Q: What does r²SCAN ΔSCF on r²SCAN+rVV10 geometries give for a Si atom (in ClH2Si; bonded to 2 H and Cl, and to O of the surface) of reacted SiH2Cl2 (split into ClH2Si (on O) and Cl (with no bond to the surface)) on OH-terminated AlN(0001) with H2O replacing OH on one in four of the top Al atoms (coverage 1.00 per nm²) (remark: its lab check passed, but had no case like this; the slab has an unscreened polarization field; the surface is metastable, as it has a lower form; the slab's own field lowers the top's lines by roughly 0.55 eV against the substrate's; other products may be lower)?
A: The Si 2p3/2 binding energy (referenced to the vacuum level of the adsorbate-free surface, calibrated to one measured line) is 106.39 eV.

Q: What does RPBE ΔSCF on r²SCAN+rVV10 geometries give for a Si atom (in C8H20N2Si; bonded to 2 N, and to O and 2 Ru of the surface) of reacted SiH2(NEt2)2 (split into C8H20N2Si (on O and Ru) and 2 × H (on Ru)) on Ru(0001), with a quarter layer of O in hcp hollows (2×2) (coverage 0.57 per nm²) (remark: its lab check passed, but had no case like this; other products may be lower)?
A: The Si 2p3/2 core-level binding energy (CLBE, Fermi-level reference, aligned to one measured peak) is 100.75 eV.

Task: estimate the PBEsol ΔSCF on r²SCAN+rVV10 geometries result for a surface Si atom (bonded to 3 Ge, and to N of the adsorbate; 0.4 Å below the adsorbate-free surface's top heavy atom) beside intact adsorbed HfCp(NMe2)3 on bare Si0.5Ge0.5(100), with buckled dimers (p(2×2)) (coverage 0.82 per nm²) (remark: its lab check passed, but had no case like this; one random arrangement of the alloy; partly dissociated, with a bond stretched by over 18%; at best metastable, as a reacted form is lower).
Answer: Si 2p3/2 binding energy (referenced to the vacuum level of the adsorbate-free surface, calibrated to one measured line) 104.64 eV and Si 2p3/2 core-level shift with respect to the substrate line 0.35 eV